{"formula": "intergranular diffusion of fluorine along the Σ5(210)[001] symmetrical tilt boundary of bcc molybdenum", "xc": "RPBE", "remark": "the same calculation in r2SCAN missed its lab check", "migration barrier of the interstitial F (along [001]) [eV]": 0.43, "migration barrier of the interstitial F (along [1-20]) [eV]": 1.67}